Within RPBE on r²SCAN+rVV10 geometries, 1T-HfSe₂ monolayer, free-standing, with one top-side Se point vacancy and one Co atom (remark: not checked against measurements) is found to have a penetration barrier from above, relative to the landing site of 0.72 eV and an activation energy for passing through the sheet from below, starting from the landing site of 1.57 eV.